{"formula": "HfSeTe", "sg": "P3m1, trigonal", "xc": "PBE+D3(BJ)", "electronic density of states near the Fermi level (within about 0.2 eV) [states/eV per atom]": 0.220, "avg. Fermi velocity vF [10⁵ m/s]": 4.166}
{"formula": "PdCoRuSi6", "sg": "Imm2, orthorhombic", "xc": "LAK", "remark": "doubtful: it includes the strain energy of another functional's geometry", "ΔHf [eV atom⁻¹]": -0.16}